Simulation summary

r²SCAN+rVV10 predicts that amorphous Sb5Te22S73 (at.%) has a formation energy of 0.064 eV/atom.
r2SCAN gives tetragonal Ba3PtO5 (P4/mbm) a Curie temperature of 109 K, a molecular-field ordering temperature of 124 K, a T_CW of 124 K and a magnon energy bandwidth of 44 meV.
r²SCAN with HSE06 band edges gives Ti on Hf's site in HfTiO4 (I41/a) a transition level ε(1−/2−) measured down from the CBM of 0.62 eV.
r²SCAN+rVV10 gives CuAu (101)/Si3N4 (10−10) (α-silicon nitride structure) (remark: this method failed its lab check) a work of interfacial separation per unit area of 1.30 J m-2, a work of adhesion (capped at twice the metal surface energy) of 1.30 J m-2 and a contact angle of 94 °.
r2SCAN gives the 197Au Mössbauer spectrum of rhombohedral MgAuAl4Ge2 (R-3m) a ΔE_Q(Au) of -0.38 mm/s, a V_zz(Au) of -3.62 ×10²¹ V/m² and an asymmetry parameter η of the Au EFG tensor of 0.00.
r²SCAN shifted to the HSE06 gap predicts that Ba8Ni6N7 (C2/c) has a RI at 589 nm of 2.13.
r2SCAN gives a neutral Ti vacancy in Ti2AlC (R-3m) (Ti-rich) a formation energy of the unrelaxed defect of 5.34 eV.
r2SCAN gives hexagonal Y3Mg3Ag2Au (P-62m) a V_zz(Au) of 2.68 ×10²¹ V/m², an asymmetry parameter η of the Au EFG tensor of 0.00, a magnitude of the Au quadrupole coupling constant of 35.5 MHz and a frequency of the uppermost Au NQR line of 17.7 MHz.
r2SCAN gives hexagonal Hf2Fe3Ir (P63/mmc) a V_zz(Ir) of -2.69 ×10²¹ V/m², an asymmetry parameter η of the Ir EFG tensor of 0.00, a magnitude of the Ir quadrupole coupling constant of 53.0 MHz and a frequency of the uppermost Ir NQR line of 26.5 MHz.
r²SCAN+SOC predicts that hexagonal BaVSe3 (P63/mmc) has a magnetic anisotropy energy density of -1.19 MJ/m³ and a magnetocrystalline anisotropy (MCA) of -0.95 meV per magnetic atom.
r²SCAN+rVV10 with HSE06 band edges predicts that P on C's site in Sc2CF2 (P-3m1) (in the growth that favours it most) (remark: further charges may be stable) has a defect formation energy of the +1 charge state for E_F at the valence band edge of 0.13 eV.
r2SCAN gives SrNi2Ti2O7 (Fmm2) an antiferromagnetic ordering temperature of 163 K, a molecular-field ordering temperature of 331 K, a magnon energy bandwidth of 97 meV, a maximum magnon propagation speed of 40 km/s and a min. magnon speed of 3.8 km/s.